clean In0.5Ga0.5As(110), reaction AsH3(g) → AsH2* + H* (dissociative adsorption; AsH2 goes to the Ga atom and H to the As atom) at two bonded surface atoms (bare Ga and bare As), 1.46 nm² cell | r²SCAN+rVV10 (remark: one random arrangement of the alloy) | transition-state interatomic distance of the As–Ga bond made in the reaction: 2.58 angstrom | transition-state interatomic distance of the H–As bond made in the reaction: 1.85 angstrom | TS bond length of the As–H bond that is cleaved: 2.07 angstrom | lower bound on the magnitude of the imaginary frequency at the transition state: 626 cm⁻¹